Computed values

lithium calcium arsenide (LiCaAs) [P4/nmm, no. 129], neutral lithium-on-calcium antisite defect, 24-atom simulation cell, with respect to the elemental phases / r2SCAN / formation enthalpy 1.87 eV
CoGa4Al intermetallic [I4/mcm, no. 140], neutral gallium-on-aluminum antisite defect, 24-atom simulation cell, with respect to the elemental phases / PET-MAD-S 1.6 (machine-learned potential) / formation enthalpy 0.24 eV
LaCu4Al8 intermetallic [Immm, no. 71], neutral aluminum self-interstitial, 26-atom simulation cell, with respect to the elemental phases / r2SCAN (remark: doubtful: a label or description may not fit the structure that was computed) / formation enthalpy 2.76 eV
Cd4Zn2Se5Te [P3m1, no. 156], neutral cadmium-on-zinc antisite defect (next to 4 Se), 36-atom simulation cell, with respect to the elemental phases / mBEEF (remark: doubtful: it includes the strain energy of another functional's geometry) / formation enthalpy -0.08 eV
HfRuFeGa intermetallic [F-43m, no. 216], neutral hafnium-on-ruthenium antisite defect, 32-atom simulation cell, with respect to the elemental phases / PBEsol / formation enthalpy 1.48 eV
lead hafnium titanium oxide (Pb3Hf2TiO9) [P3m1, no. 156], neutral titanium-on-lead antisite defect (site 1 of 3), 30-atom simulation cell, with respect to the elemental phases / MACE-MPA-0 (machine-learned potential) / formation enthalpy -1.81 eV
barium silver germanide (Ba4AgGe) [C2/c, no. 15], neutral barium vacancy (site 1 of 2), 24-atom simulation cell, with respect to the elemental phases / OFR2 (remark: doubtful: it includes the strain energy of another functional's geometry) / formation enthalpy 0.44 eV
Hf5Ru6Sn intermetallic [Immm, no. 71], neutral hafnium vacancy (site 3 of 3), 24-atom simulation cell, with respect to the elemental phases / HSE06 (remark: doubtful: it includes the strain energy of another functional's geometry) / formation enthalpy 6.02 eV
In5GaAs3Sb3 [P3m1, no. 156], neutral indium vacancy (site 1 of 5), 36-atom simulation cell, with respect to the elemental phases / SevenNet-l3i5 (machine-learned potential) / formation enthalpy 0.76 eV
Be2Zn4SSe5 [P3m1, no. 156], neutral sulfur-on-selenium antisite defect (site 4 of 5), 48-atom simulation cell, with respect to the elemental phases / r2SCAN / formation enthalpy -0.44 eV
aluminium oxide [P6_3/mmc, no. 194], neutral aluminum vacancy (5-fold site), 40-atom host supercell, Al-rich regime / GAM / formation enthalpy 9.87 eV
TiRu4Al3 intermetallic [I4/mmm, no. 139], neutral aluminum vacancy (site 2 of 2), 32-atom simulation cell, with respect to the elemental phases / rev-vdW-DF2 (remark: doubtful: it includes the strain energy of another functional's geometry) / formation enthalpy 4.28 eV